DFT results

## C₁₈H₁₈Cu₃N₁₈Na₂O₆ in P1̄, no. 2
r2SCAN+rVV10 results
mean electron mass: 34.00 m_e

## C₁₆H₂₄N₆O₆S₂ in P1̄, no. 2
r2SCAN+rVV10 results
mean Bader charge (C): 0.20 e
mean Bader charge (H): 0.27 e
mean Bader charge (O): -1.41 e
mean Bader charge (N): -1.34 e
mean Bader charge (S): 3.36 e

## BMn₃ in Cmcm, no. 63
r2SCAN meta-GGA results
states at the Fermi level: 0.23 per eV per atom

## In₂Te₄Zn in P4̄2m, no. 111
r2SCAN+rVV10 results
hydrostatic bulk modulus: 34.6 GPa

## AlCrO₆U in P3̄1c, no. 163
HSE06 hybrid DFT results
sizes of the largest moments within atomic spheres (Cr): 2.41 μB

## CaFeN₂Yb in C2/m, no. 12
r2SCAN meta-GGA results
sizes of spin moments (with spin-orbit coupling, Yb): 0.24 μB
sizes of spin moments (with spin-orbit coupling, Fe): 2.61 μB

## BaMnP2O7 in P-1
r2SCAN+U shifted to the HSE06 gap results
refractive index at 589 nm (at 28° from b): 1.69
refractive index at 589 nm (at 13° from c): 1.69
refractive index at 589 nm (at 35° from a): 1.70

## Se₂Si in P2₁/c, no. 14
r2SCAN+rVV10 results
electron mass (normal to the bc plane): 0.48 m_e
electron mass (along b): 0.78 m_e
electron mass (along c): 0.81 m_e

## MnRh₅Ti₆ in Cmmm, no. 65
r2SCAN meta-GGA results
mean spins with what they induce (Mn): 0.41 μB

## Ag₅Li₅Mg₂ in C2/m, no. 12
r2SCAN meta-GGA results
states at the Fermi level: 0.29 per eV per atom

## BaN₃Ru in Cmcm, no. 63
r2SCAN meta-GGA results
bulk modulus: 91 GPa

## C₁₂H₂₁NO₄ in P1, no. 1
r2SCAN+rVV10 shifted to the HSE06 gap results
onset of direct absorption at 1 per μm: 6.46 eV
calculated onset above band gap: 0.05 eV
onset of direct absorption at 10 per μm: 7.36 eV
direct absorption at 589 nm: 0.00 per μm
efficiency of an ideal solar cell 0.5 μm thick by direct absorption: 0.0 %